Computed values

Task: estimate the harmonic transition-state theory on rev-vdW-DF2 result for the reaction Mo(NH3)(PF3)4* → Mo(NH3)(PF3)3* + PF3* on Mo/N-terminated β-Mo2N(001) (remark: this method missed its lab check on barriers; only an estimate, as no saddle converged).
Answer: 200 °C forward rate constant, log10(k/s⁻¹) 9.2, 300 °C forward rate constant, log10(k/s⁻¹) 9.7, 400 °C forward rate constant, log10(k/s⁻¹) 10.1 and log10 of the backward rate constant in site⁻¹ s⁻¹ at 300 °C and unit coverages -2.9

Task: estimate the harmonic transition-state theory on rev-vdW-DF2 result for the reaction CH3NC* → CH2NC* + H* on Si/Ti-terminated C54-TiSi2(131) (axes a < b < c) (remark: this method missed its lab check on barriers).
Answer: 200 °C forward rate constant, log10(k/s⁻¹) 4.7, 300 °C forward rate constant, log10(k/s⁻¹) 6.0, 400 °C forward rate constant, log10(k/s⁻¹) 6.9 and log10 of the backward rate constant in site⁻¹ s⁻¹ at 300 °C and unit coverages 9.7

Q: What does harmonic transition-state theory on RPBE//rev-vdW-DF2 give for the reaction Hf(NH2)Cp2Cl* → HfCp2Cl* + NH2* on Hf/N-terminated HfN(100)?
A: The 200 °C forward rate constant, log10(k/s⁻¹) is 3.8, the 300 °C forward rate constant, log10(k/s⁻¹) is 5.4, the 400 °C forward rate constant, log10(k/s⁻¹) is 6.5 and the log10 of the backward rate constant in site⁻¹ s⁻¹ at 300 °C and unit coverages is 8.6.

Task: estimate the harmonic transition-state theory on rev-vdW-DF2 result for MoO2Cl2* dissociation to MoOCl2* + O* on NH/Mo(321) with 12.6 NH species/nm² (1.11 nm² cell) (remark: this method missed its lab check on clean surfaces' barriers; a bond is so stretched that an adsorbate may be little more than its pieces; it may split as it lands; the barrier may be far too high, as the path may not begin at the reactant's lowest pose; the layer rearranges into a higher form than its reference, and a lower one may exist; the barrier may be far too high, as the top wasn't joined to the reactant; no saddle, as the path falls straight to the products; may be too fast, as any rise to the separated fragments isn't counted).
Answer: 200 °C forward rate constant, log10(k/s⁻¹) 5.3, 300 °C forward rate constant, log10(k/s⁻¹) 6.6 and 400 °C forward rate constant, log10(k/s⁻¹) 7.5

Task: estimate the harmonic transition-state theory on r²SCAN+rVV10//rev-vdW-DF2 result for the elementary step CHC(O)CO* + * → CHCO* + CO* on Ir(100) (remark: the same calculation in rev-vdW-DF2 missed its lab check on barriers).
Answer: 200 °C forward rate constant, log10(k/s⁻¹) 12.7, 300 °C forward rate constant, log10(k/s⁻¹) 12.8, 400 °C forward rate constant, log10(k/s⁻¹) 12.8 and log10 of the backward rate constant in site⁻¹ s⁻¹ at 300 °C and unit coverages -1.8

Q: What does harmonic transition-state theory on r²SCAN+rVV10//rev-vdW-DF2 give for Ni(tmeda)Cl2* + Al(CH3)2Cl* → Ni(tmeda)Cl* + Al(CH3)2Cl2* on Ni2Al3(10-11) (Al-terminated) (tmeda: tetramethylethylenediamine) (remark: the same calculation in rev-vdW-DF2 missed its lab check on barriers; only an estimate, as no saddle converged; further bonds break past the saddle)?
A: The common logarithm of the rate constant of the forward reaction in s⁻¹ per site, at 200 °C and unit coverages is 8.2, the common logarithm of the rate constant of the forward reaction in s⁻¹ per site, at 300 °C and unit coverages is 8.9, the common logarithm of the rate constant of the forward reaction in s⁻¹ per site, at 400 °C and unit coverages is 9.5 and the log10 of the backward rate constant in site⁻¹ s⁻¹ at 300 °C and unit coverages is 5.4.

Task: estimate the harmonic transition-state theory on optB88-vdW//rev-vdW-DF2 result for the elementary step Al(CH3)ClI* → Al(CH3)I* + Cl* on D0₂₃-type ZrAl3(110) with Al termination (remark: the same calculation in rev-vdW-DF2 missed its lab check on barriers).
Answer: 200 °C forward rate constant, log10(k/s⁻¹) 11.7, 300 °C forward rate constant, log10(k/s⁻¹) 11.9, 400 °C forward rate constant, log10(k/s⁻¹) 12.0, log10 of the backward rate constant in site⁻¹ s⁻¹ at 300 °C and unit coverages 11.7 and log10 of the probability of reaction per surface impingement from the gas at 300 °C 0.0

Q: What does harmonic transition-state theory on r²SCAN+rVV10//rev-vdW-DF2 give for HI(ads) → H(ads) + I(ads) over Ru(0001) at 9.8 nm⁻² CO precoverage (1.02 nm² cell) (remark: the same calculation in rev-vdW-DF2 missed its lab check on clean surfaces' barriers; the saddle is mainly another motion than the bond's breaking)?
A: The 200 °C forward rate constant, log10(k/s⁻¹) is 12.6, the 300 °C forward rate constant, log10(k/s⁻¹) is 12.6, the 400 °C forward rate constant, log10(k/s⁻¹) is 12.7 and the log10 of the backward rate constant in site⁻¹ s⁻¹ at 300 °C and unit coverages is -2.6.

Task: estimate the harmonic transition-state theory on r²SCAN+rVV10//rev-vdW-DF2 result for the reaction SiH3Cl* → SiH2Cl* + H* on Si-terminated PtSi(011) (axes b < a < c) precovered with 4.4 PF3 per nm² (1.58 nm² cell) (remark: the same calculation in rev-vdW-DF2 missed its lab check on clean surfaces' barriers; the layer rearranges into a lower form than its reference; the layer has a lower arrangement that the search missed; counts from the reactant's rearranged layer; the search may have missed a lower arrangement of the layer).
Answer: 200 °C forward rate constant, log10(k/s⁻¹) 11.6, 300 °C forward rate constant, log10(k/s⁻¹) 11.5 and 400 °C forward rate constant, log10(k/s⁻¹) 11.5

Task: estimate the harmonic transition-state theory on RPBE//rev-vdW-DF2 result for the Langmuir–Hinshelwood step cyclo[CCHCHCHCHCH](a) + O(a) → cyclo[CCCHCHCHCH](a) + OH(a) over Rh(100).
Answer: common logarithm of the rate constant of the forward reaction in s⁻¹ per site, at 200 °C and unit coverages 4.0, common logarithm of the rate constant of the forward reaction in s⁻¹ per site, at 300 °C and unit coverages 5.5, common logarithm of the rate constant of the forward reaction in s⁻¹ per site, at 400 °C and unit coverages 6.6 and log10 of the backward rate constant in site⁻¹ s⁻¹ at 300 °C and unit coverages 2.6

Q: What does harmonic transition-state theory on optB88-vdW//rev-vdW-DF2 give for the reaction AlCpCl* → AlCl* + (Cp)* on Al/Ru-terminated RuAl(110) (remark: the same calculation in rev-vdW-DF2 missed its lab check on barriers; an adsorbate's ring lies on the surface, and has nearly left its metal)?
A: The 200 °C forward rate constant, log10(k/s⁻¹) is 11.6, the 300 °C forward rate constant, log10(k/s⁻¹) is 11.9 and the 400 °C forward rate constant, log10(k/s⁻¹) is 12.1.

Q: What does harmonic transition-state theory on RPBE//rev-vdW-DF2 give for H atom transfer from adsorbed CH2C(CH2)NH2 to the Al-terminated NiAl(100) surface, leaving CH2C(CH2)NH*?
A: The 200 °C forward rate constant, log10(k/s⁻¹) is 3.2, the 300 °C forward rate constant, log10(k/s⁻¹) is 4.8, the 400 °C forward rate constant, log10(k/s⁻¹) is 6.0 and the log10 of the backward rate constant in site⁻¹ s⁻¹ at 300 °C and unit coverages is -3.1.